First-principles data

According to HSE06 (partly with r2SCAN force constants) + T-matrix and Boltzmann transport, As_C in β-SiC (defect charge +1, concentration 1e20 cm⁻³, carrier-phonon scattering not included) (remark: the same calculation in r2SCAN missed its lab check on dopants that give free carriers; the defect's scattering is probably a little low; may not be converged in the phonon mesh) has a κ_lat at 300 K with boundary scattering (L = 20 nm) of 30.1 W/mK, a κ_lat at 300 K with boundary scattering (L = 100 nm) of 65.2 W/mK and a κ_lat at 300 K with boundary scattering (L = 1000 nm) of 109 W/mK.